Computed values

C13H9N5O5Zn in C2/c by r2SCAN + spin-orbit coupling -> SOC-induced valence-band spin splitting 0.00 meV, α (VB spin splitting) 0.00 eV Å, conduction-band spin splitting 0.00 meV, conduction-band spin-splitting coefficient α 0.00 eV Å
FrSbO3 in #148 by r2SCAN + spin-orbit coupling -> SOC-induced valence-band spin splitting 0.00 meV, α (VB spin splitting) 0.00 eV Å, conduction-band spin splitting 0.00 meV, conduction-band spin-splitting coefficient α 0.00 eV Å
KNaGa2I4 in #10 by r2SCAN + spin-orbit coupling -> SOC-induced valence-band spin splitting 0.00 meV, α (VB spin splitting) 0.00 eV Å, conduction-band spin splitting 0.00 meV, conduction-band spin-splitting coefficient α 0.00 eV Å
Ba2SrB6O12 in #167 by r2SCAN + spin-orbit coupling -> SOC-induced valence-band spin splitting 0.00 meV, α (VB spin splitting) 0.00 eV Å, conduction-band spin splitting 0.00 meV, conduction-band spin-splitting coefficient α 0.00 eV Å
K3Mg2PaS6 in #12 by r2SCAN + spin-orbit coupling -> SOC-induced valence-band spin splitting 0.00 meV, α (VB spin splitting) 0.00 eV Å, conduction-band spin splitting 0.00 meV, conduction-band spin-splitting coefficient α 0.00 eV Å
Rb2TlPaF8 in I-4m2 by r2SCAN + spin-orbit coupling -> SOC-induced valence-band spin splitting 1 meV, conduction-band spin splitting 40 meV
BaTa6O16 in #38 by r2SCAN + spin-orbit coupling -> SOC-induced valence-band spin splitting 1 meV, conduction-band spin splitting 1 meV, conduction-band spin-splitting coefficient α 0.12 eV Å
ordered SnI1.75Br0.25 in #156 by r2SCAN + spin-orbit coupling -> SOC-induced valence-band spin splitting 0.00 meV, conduction-band spin splitting 30 meV, conduction-band spin-splitting coefficient α 0.52 eV Å
Cu2Pt(NH3)2(CN)6 in #164 by r2SCAN + spin-orbit coupling -> SOC-induced valence-band spin splitting 0.00 meV, α (VB spin splitting) 0.00 eV Å, conduction-band spin splitting 0.00 meV, conduction-band spin-splitting coefficient α 0.00 eV Å
BaAgVS4 in #11 by r2SCAN + spin-orbit coupling -> SOC-induced valence-band spin splitting 0.00 meV, α (VB spin splitting) 0.00 eV Å, conduction-band spin splitting 0.00 meV, conduction-band spin-splitting coefficient α 0.00 eV Å
Cs2Li2SiSe4 in P-1 by r2SCAN + spin-orbit coupling -> SOC-induced valence-band spin splitting 0.00 meV, α (VB spin splitting) 0.00 eV Å, conduction-band spin splitting 0.00 meV, conduction-band spin-splitting coefficient α 0.00 eV Å
KNaS2 in P-62m by r2SCAN + spin-orbit coupling -> SOC-induced valence-band spin splitting 0.00 meV, conduction-band spin splitting 0.00 meV
Rb6AsP in P-6m2 by r2SCAN + spin-orbit coupling -> SOC-induced valence-band spin splitting 0.00 meV, conduction-band spin splitting 0.00 meV
Rb6HCl2F3 in #12 by r2SCAN + spin-orbit coupling -> SOC-induced valence-band spin splitting 0.00 meV, α (VB spin splitting) 0.00 eV Å, conduction-band spin splitting 0.00 meV, conduction-band spin-splitting coefficient α 0.00 eV Å
RbV2IO8 in #12 by r2SCAN + spin-orbit coupling -> SOC-induced valence-band spin splitting 0.00 meV, α (VB spin splitting) 0.00 eV Å, conduction-band spin splitting 0.00 meV, conduction-band spin-splitting coefficient α 0.00 eV Å
C4H9O3ReS in #19 by r2SCAN + spin-orbit coupling -> SOC-induced valence-band spin splitting 0.00 meV, conduction-band spin splitting 15 meV, conduction-band spin-splitting coefficient α 0.11 eV Å